Formula & Symmetry & Case & Theory & Calculated energy band gap [eV] \\
\hline
HfMoSi2C4 & P3m1 & +2% biaxial strain in the (0001) plane & GGA-PBEsol & 0.00 \\
layered perovskite potassium tetrafluorozincate & - & - & LDA & 4.13 \\